Simulation summary

r2SCAN+D3(BJ) gives a 2D slab of BiSbSe$_{3}$ (bilayer, one layer rotated by 180°, Se over deeper-lying Se) a theoretical direct band gap of 0.709 eV.
rev-vdW-DF2 gives a sheet of WSe2 a theoretical VBM–CBM gap of 1.6 eV.
DFT-LDA predicts that wurtzite gallium nitride (space group P6$_{3}$mc) has a harmonic mean of the directional hole effective masses of 0.381 m0. Experimentally, it has a hole mass of 0.6 m_e (hexagonal, 298 K).
DFT (PBEsol) predicts that MgSnO3 (space group R3m) has an average volume per atom of 12 Å^3/atom.